DFT-r2SCAN predicts that SrMgAu2Ge2 (P-3m1) has a N(E_F) with SOC of 0.34 per eV per atom.

r²SCAN+rVV10 gives LaRuSb2 (P4/nmm) a N(E_F) with SOC of 0.43 per eV per atom.